## Pt9InSn2 (P4/mmm)
r²SCAN results
absorption of a small sphere in water (400 to 700 nm): 10 μm²/μm³
absorption of a small sphere in water (700 to 1350 nm): 2.1 μm²/μm³